optB88-vdW//rev-vdW-DF2 gives the iridium adatom on Ir(111) with preadsorbed boron at an areal density of 23.3 B atoms/nm² (surface cell area 1.03 nm²) (remark: the same calculation in rev-vdW-DF2 missed its lab check on clean surfaces; the search may have missed a lower arrangement of the layer) a formation energy, Ir(s) reference of 0.04 eV and an adsorption energy difference from the bare surface (positive if weaker) of -1.69 eV.